Compound & Symmetry & lab value & Method & Remark & Magnetization M [μB/atom] \\
\hline
Ba2(CN2)Cl2 & C2/m, no. 12 & - & r2SCAN+rVV10 & - & 0.00 \\
Li4VO4F & Cc, no. 9 & - & PBE & - & 0.00 \\
NaF (sodium fluoride) & P63/mmc, no. 194 & - & r2SCAN & - & 0.00 \\
Tl2Ag3InTe4 & Pmn21 & - & PBEsol & - & 0.00 \\
cerium platinum phosphide CePtP & P63/mmc, no. 194 & - & r2SCAN & - & 0.34 \\
Hf-Ga-Al compound HfGaAl & I41/amd, no. 141 & - & r2SCAN & - & 0.00 \\
Li3NiFe5F18 & P321 & - & r2SCAN+U & - & 0.78 \\
Mn7O8 & C2 & - & r2SCAN+U & - & 0.33 \\
plutonium technetium oxide PuTc2O7 & Cmc21, no. 36 & - & r2SCAN & the magnetic order is undecided & 0.40 \\
thallium iron fluoride Tl3Fe4F13 & I4/mmm, no. 139 & - & r2SCAN & the magnetic order is undecided & 0.00 \\
NaMn4AsSe3 & P1, no. 1 & - & r2SCAN+rVV10 & - & 0.00 \\
MgFe2O4 & R3m & MgFe2O4 (spinel, Fd-3m): saturation moment per atom 0.157 μB (0 K) & PBE & - & 0.00 \\